compound & space group & case & functional & remark & result \\
\hline
ScRhGe & P-62m & r2SCAN-relaxed structure & DFT (PBEsol) & - & mean Fermi velocity 5.49 ×10⁵ m/s \\
InGaZnO$_4$ & P2/m & zinc-site lithium complexed with oxygen-site nitrogen, Ga and Zn ordered in rows, charge +3, spin 1/2, on the O site with 2 Ga and 2 Zn at a mean 1.99 Å, about C1 symmetry, nucleus: Zn with 4 O at 1.93 to 2.16 Å, 3.01 Å from the atom with the most spin & hybrid DFT (HSE06) & - & quadrupole coupling eQVzz/h of ⁶⁷Zn 49.5 MHz; field-gradient asymmetry η 0.15; net spin on the atom (in its Voronoi cell) 0.002 electrons; net d spin on the atom (in its PAW sphere) 0.001 electrons \\
Mg/Ti co-doped rocksalt AlN with 16.7% Mg and 16.7% Ti on the cation sites & - & fully relaxed, single Al$_{32}$Mg$_8$Ti$_8$N$_{48}$ SQS & r2SCAN+rVV10 & this method missed its lab check & energy relative to the wurtzite phase 94.1 meV per formula unit \\
gaseous nPr & - & name: propyl radical & r2SCAN-D4//ωB97X-D3(BJ) & this method's mean absolute error is over its lab check's limit; the ion is at best metastable & adiabatic electron affinity -0.21 eV \\